First-principles data

1. pristine Co(0001), surface Co atom (bonded to 9 Co, and to 2 C of the adsorbate; 0.2 Å above the adsorbate-free surface's top heavy atom) beside reacted EtI (split into C2H5 (on Co) and I (on Co)), coverage 1.19 per nm²: r2SCAN ΔSCF on r2SCAN+rVV10 geometries (remark: its lab check passed, but had no case like this; its calibration, in a metal, may not carry over; other products may be lower; about the mean of a spin-split line) binding energy Eb of the cobalt 2p3/2 level with respect to the Fermi energy after calibration to one experimental line 778.37 eV
2. CoSi₂(111) (bare, Si-Co-Si termination), surface Co atom (bonded to H and 7 Si, and to Al of the adsorbate; 0.4 Å below the adsorbate-free surface's top heavy atom) beside reacted AlHMe2 (split into CH3Al (on Co and Si), H (on Co and Si) and CH3 (on Si)), coverage 0.91 per nm²: RPBE ΔSCF on r2SCAN+rVV10 geometries (remark: its lab check passed, but had no case like this; its calibration, in a metal, may not carry over; other products may be lower) binding energy Eb of the cobalt 2p3/2 level with respect to the Fermi energy after calibration to one experimental line 778.57 eV
3. bare Rh(111), Co atom (in C10H10Co2O4; bonded to 4 C, and to 3 Rh of the surface) of reacted dicobalt hexacarbonyl tert-butylacetylene (split into C10H10Co2O4 (on Rh) and 2 × CO (on Rh)), coverage 1.01 per nm²: RPBE ΔSCF on r2SCAN+rVV10 geometries (remark: its lab check passed, but had no case like this; its calibration, in a metal, may not carry over; other products may be lower; less sure for a transition metal in a compound) binding energy Eb of the cobalt 2p3/2 level with respect to the Fermi energy after calibration to one experimental line 778.82 eV
4. bare (001) surface of C54-TiSi₂, Co atom (bonded to H and 2 C, and to 2 Si and Ti of the surface) of intact adsorbed CoCp2, coverage 0.64 per nm²: RPBE ΔSCF on r2SCAN+rVV10 geometries (remark: its lab check passed, but had no case like this; the thin slab distorts; the surface is metastable, as it has a lower form; partly dissociated, with a bond stretched by over 18%; its calibration, in a metal, may not carry over; less sure for a transition metal in a compound) binding energy Eb of the cobalt 2p3/2 level with respect to the Fermi energy after calibration to one experimental line 778.12 eV